First-principles data

Task: estimate the rev-vdW-DF2 result for Cp adsorbed on Al-terminated θ-CuAl2(001).
Answer: closest C(ads)–Al(surf) contact 2.25 Å and longest C-C bond length in the adsorbate 1.45 Å

Task: estimate the rev-vdW-DF2 result for SiC* on Al-terminated RuAl(100).
Answer: closest C(ads)–Al(surf) contact 1.90 Å, closest C(ads)–Ru(surf) contact 2.17 Å, closest Si(ads)–Al(surf) contact 2.54 Å, closest Si(ads)–Ru(surf) contact 2.73 Å and C-Si bond length of the adsorbed species 1.86 Å